First-principles data

Compound & Case & Theory & Remark & Specific resistance added to the clean boundary's [fΩ m²] & Specific resistance [fΩ m²] & Mean electron reflection probability [%] & Landauer conductance per area [×10¹⁵ S/m²] \\
\hline
Zn replacing Si at the (131) twin boundary of C54-type TiSi2 & solute density 2.74 per nm², axis labels chosen so that a < b < c & r2SCAN + Landauer transport & this method missed its lab check on pure metals' clean boundaries; may not be converged & -0.19 & 1.75 & 52.2 & 0.2981 \\